{"compound": "conversion of adsorbed CH3 and adsorbed oxygen into adsorbed CH2 and adsorbed OH on W(110)", "method": "rev-vdW-DF2", "remark": "not checked against measurements", "reaction energy (each species adsorbed separately) [eV]": 0.86}
{"compound": "zinc-blende GaAs", "space_group": "F-43m", "system": "interstitial Al, charge +1, no free-carrier scattering, 1e20 defects/cm³", "method": "HSE06 (partly with r²SCAN force constants) + T-matrix and Boltzmann transport", "remark": "the same calculation in r2SCAN missed its lab check on dopants that give free carriers; the defect's scattering is probably a little low", "lattice thermal conductivity at 300 K (with only the defect's force-constant change, as if it had no mass) [W/(m K)]": 24.5}
{"compound": "wurtzite AlN", "space_group": "P63mc", "system": "vacancy of Al next to a vacancy of N, charge -2, atom: Al with 3 N at 1.90 to 1.91 Å, 1.8 Å from the defect", "method": "PBEsol ΔSCF on r²SCAN geometries", "remark": "such values missed their lab check, which had only other elements", "core-level Al 2p binding-energy shift (relative to the perfect crystal) [eV]": -0.64}
{"compound": "monoclinic hafnium dioxide", "space_group": "P2_1/c", "system": "Cu–C defect pair (Cu_i–C_O), charge -1, at a 4-fold site of O, C1 symmetry, local vibrational mode: the only one", "method": "r2SCAN", "remark": "its lab check passed, but had no case like this; may lie within the host's longitudinal optical band", "harmonic wavenumber [cm-1]": 866, "harmonic wavenumber (¹³C in place of ¹²C at the defect's C) [cm-1]": 838}
{"compound": "an isolated pair of neutral Si and Lu atoms", "system": "lowest electronic state found", "method": "scalar-relativistic r²SCAN", "energy of the next electron configuration found above the lowest (0.9 Å apart) [eV]": 0.17, "energy of the next electron configuration found above the lowest (1 Å apart) [eV]": 0.61, "energy of the next electron configuration found above the lowest (1.1 Å apart) [eV]": 0.15, "energy of the next electron configuration found above the lowest (1.2 Å apart) [eV]": 0.70, "energy of the next electron configuration found above the lowest (1.8 Å apart) [eV]": 0.93, "energy of the next electron configuration found above the lowest (2 Å apart) [eV]": 0.14}
{"compound": "cubic Cu (copper)", "space_group": "Fm-3m", "system": "Au substituting for Cu at an extrinsic stacking fault (ESF) on (111)", "method": "PBEsol on r²SCAN geometries", "remark": "not checked against measurements", "segregation energy (on the site nearest the fault plane, negative if bound) [eV]": -0.007, "segregation energy (on the lowest site near the fault, negative if bound) [eV]": -0.010}
{"compound": "N dangling bond bonded to two Si, close to the interface of Si3N4 on polar Al0.25Ga0.75N faces", "system": "4.8 Å into the amorphous Si3N4 from interface 2, the N face, (000-1), of Al0.25Ga0.75N against Si3N4, total charge 0, reaction: N• + H2 → N-H + H", "method": "r²SCAN + transition-state theory with a kT/h prefactor", "remark": "one path at one site in one model; not checked against measurements", "log10 of the zero-point-corrected reverse rate per second (at 125 °C)": 8.5, "log10 of the zero-point-corrected reverse rate per second (at 400 °C)": 10.5}
{"compound": "CHCHCHC adsorbed on Pt(111)", "method": "r²SCAN+rVV10//rev-vdW-DF2", "remark": "the same calculation in rev-vdW-DF2 missed its lab check", "formation energy (against CH4(g) and H2(g)) [eV]": 4.37}